First-principles data

| Compound | Symmetry | Method | Result |
|---|---|---|---|
| ordered Ge0.5Sn0.5 | Pmma | PET-OMAD-S (machine-learned potential) | Debye temperature ΘD from the average sound velocity 220.8 K |
| Y2C3N6 | C2/m | PET-OMAD-S (machine-learned potential) | volume 12 A^3/atom |